DFT results

Crystal, Space group, Method, Remark, Computed bandgap energy [eV]
BaV2F6, P-31m, HSE06, not the ground state, 3.06